Calculated properties

At the r²SCAN+rVV10 level, the reaction SiCl4(g) + H* → SiCl3* + HCl(g) (exchange with a surface group; the two bonds swap partners) at a surface Ge atom next to Ge on Si(001)-(2×1):H (2.36 nm² cell) (remark: not checked against measurements) shows an adsorption energy of the reactant before it reacts (negative values mean binding) of -0.28 eV and a reaction energy ΔE, separated reactants → separated products of 0.32 eV.
At the DFT-r2SCAN level, an O atom (bonded to 2 In and 1 Ga; 3.74 Å from the defect) at interstitial H (charge -1; as H on metal; nearest metals In at 1.8 Å, In at 1.9 Å, Ga at 2.8 Å, In at 3.4 Å and Ga at 3.5 Å) in non-crystalline In–Ga–Zn oxide with [In]:[Ga]:[Zn] = 2:1:1 (remark: not checked against measurements; a learned potential made the glass; usually not the lowest form at this charge; without the cell's charged background, about 0.2 eV higher per unit of positive charge; with the core hole its sign may differ) shows an O 1s binding energy shift in the initial-state approximation, relative to the O mean in the pristine film of -0.23 eV and a change in the atom's initial-state O 1s binding energy on introducing the defect of -0.08 eV.
At the HSE06 on r²SCAN geometries level, a Ga atom (bonded to 4 O at 1.80 to 1.86 Å) in non-crystalline In–Ga–Zn oxide with [In]:[Ga]:[Zn] = 3:1:1 (defect-free, quenched sample 1) (remark: such values missed their lab check; a learned potential made the glass) shows a C_Q(⁷¹Ga) of -14.9 MHz.
At the ωB97M-V//ωB97X-D3(BJ) level, the gas-phase dissociation NiI2 → NiI + I (remark: not checked against measurements) shows a bond dissociation energy (BDE) at 0 K of 2.23 eV.
At the DFT-r2SCAN level, IrO2 (P42/mnm) shows a bulk modulus B (uniform strain, no internal relaxation) of 307 GPa.
At the ωB97X-D3(BJ) level, the gas-phase oxidative addition Ru(chd)(CO)2 + CH4 → RuH(CH3)(chd)(CO)2 (chd: 1,3-cyclohexadiene) shows an entropy change from separated reactants to the transition state on the singlet potential energy surface at 298 K and 1 bar of -143.6 J/(mol K) and a change in zero-point energy on going from the free reactants to the singlet transition state of -0.9 kJ/mol.
At the transition-state theory on optB88-vdW//r²SCAN+rVV10 level, the reaction O-[C3H9Si]* + Ta(NMe2)5 → O-Ta(NMe2)4* + [C3H9Si]NMe2 (Ta(NMe2)5 = pentakis(dimethylamido)tantalum) at a full inhibitor layer of (dimethylamino)trimethylsilane (bound by SiMe3(NMe2) + H* → SiC3H9* + C2H7N; 2.8 per nm²), less one molecule per cell, on amorphous SiO2 with 4.1 OH per nm² (1.45 nm² cell, gas at 10 Pa) (remark: not checked against measurements; a higher saddle may lie on the way; one patch of a glass that a learned potential made; the slab has a lower form; with estimated vibrations) shows a log10 of net reaction events per site per second at 150 °C, disregarding competing reactions of -29.5, a log10 of net reaction events per site per second at 250 °C, disregarding competing reactions of -24.8 and a log10 of net reaction events per site per second at 350 °C, disregarding competing reactions of -21.5.
At the harmonic transition-state theory on optB88-vdW//rev-vdW-DF2 level, the reaction TaCp(CO)4* → TaCp(CO)3* + CO* on Si-terminated TaSi2(10-12) (remark: the same calculation in rev-vdW-DF2 missed its lab check on barriers; no saddle, and the path may rise further) shows a log₁₀ of the surface reaction probability per collision from the gas phase at 300 °C of -0.4.
At the ωB97M-V//ωB97X-D3(BJ) level, gaseous Ga(CH2tBu)Cl2 (name: dichloro(neopentyl)gallium) shows a Ga 4p contribution to the orbital occupied by the extra electron at the optimized anion geometry of 31 %, a Ga 4s contribution to the orbital occupied by the extra electron at the optimized anion geometry of 27 %, a Cl 3p contribution to the orbital occupied by the extra electron at the optimized anion geometry of 16 %, a C 2p contribution to the orbital occupied by the extra electron at the optimized anion geometry of 12 %, an excess-electron orbital weight outside the occupied free-atom shells (relaxed anion) of 9 % and an RMS radius of the excess-electron orbital in the relaxed anion of 2.1 angstrom.
At the r²SCAN+rVV10//rev-vdW-DF2 level, atomic Hf adsorbed on Hf/N-terminated HfN(100) (remark: the same calculation in rev-vdW-DF2 missed its lab check; the program warned about an electronic state) shows a ΔEf (reference: Hf(s)) of 2.28 eV.
According to DD-PBE0 on HSE06 geometries, a vacancy of Ge in diamond-cubic Ge (Fd-3m) (at the measured lattice, charge -2, spin 1, about C3v symmetry, nucleus: Ge with 3 Ge at 2.49 to 2.51 Å, with the most spin, mean of 3 alike) (remark: the ground state is unsure; probably depends on the cell's size; sensitive to the k-mesh) has a spin-up minus spin-down electron count in the atom's Voronoi cell of 0.182 electrons.
At the HSE06 on r²SCAN+rVV10 geometries level, a free-standing (010) slab of polar orthorhombic (Pca21) Hf0.5Zr0.5O2 with 6 cation layers (polar axis c, Hf and Zr in alternate planes, 1×2 cell, bare) (remark: not checked against measurements; it may have no barrier to the lower form; only metastable) shows a surface energy (mean of both faces) of 1.83 J m⁻², an energy above the bulk monoclinic (P21/c) polymorph of 571.6 meV per cation and an abs. face-to-face vacuum-level offset of 0.00 eV.
According to PBE0-D3(BJ) on r²SCAN+rVV10 geometries, the reaction Si-N + H2O → Si-OH + H-N of one molecule with one Si-N bond in Hf2Si2O5N2 (amorphous) (at one 1.69 Å bond picked as typical, with the attacked Si bonded to 3 O and 1 N, and the leaving N to 2 Si and 1 Hf at angles of 121° and 139° to the bond) (remark: a learned potential made the glass) has a calculated Eg (Γ point, unreacted cell without the molecule) of 5.32 eV and a calculated zone-center band gap of the supercell with the intact molecule next to the reaction site of 5.27 eV.
At the DD-PBE0 on HSE06 geometries level, the Co interstitial in 4H-silicon carbide (4H polytype, charge 0, spin 1/2, about Cs symmetry, nucleus: Si with 4 C at 1.86 to 1.98 Å and 1 Co at 2.24 Å, 2.24 Å from the atom with the most spin) (remark: this charge is never the stable one; the isotropic part lacks core polarization) shows an isotropic ²⁹Si hyperfine parameter A_iso of 10.9 MHz and an anisotropic ²⁹Si hyperfine constant b (A∥ = a + 2b) of -0.13 MHz.
According to HSE06 ΔSCF on r²SCAN geometries, an In atom (with a share of the trapped electrons; neighbours O at 2.09, 2.23, 2.31 and 2.42 Å; nearest metal Zn at 2.79 Å; 1.69 Å from the defect) at an O vacancy holding one H (charge -1; as H on metal; the missing O was bonded to 2 In and 1 Zn; nearest metals Zn at 1.7 Å, In at 1.7 Å, In at 2.3 Å, Zn at 3.2 Å and In at 3.3 Å) in amorphous InGaZnO4 with a low mass density of 5.53 g cm⁻³ (remark: not checked against measurements; a learned potential made the glass; metals trap two of the electrons, and in HSE06 such forms are almost never as stable as charge +1; without the cell's charged background, about 0.2 eV higher per unit of positive charge) has a ΔBE(In 3d) relative to the In mean in the defect-free film of -0.58 eV.
According to r²SCAN+rVV10, monoclinic Hf0.5Zr0.5O2, space group P21/c, doped with lanthanum (6.25% of cation sites) and containing 1.56% compensating oxygen vacancies (clamped to the polar phase's (111) plane at +3% biaxial strain, in its own lowest orientation, one quasi-random Hf15Zr15La2O63 cell) has a mean Born effective charge on La atoms of 4.32 e, a mean Born effective charge on Hf atoms of 5.17 e, a mean Born effective charge on Zr atoms of 5.24 e and a mean Born effective charge on O atoms of -2.62 e.